First-principles data

hydrogen at the Σ13 (510) symmetric tilt boundary about the [001] axis in fcc copper, solute coverage of 1.02 nm⁻² | DFT-r2SCAN (remark: this method missed its lab check) | segregation energy at the most stable site, relative to the most stable site in bulk Cu (negative = bound) -0.29 eV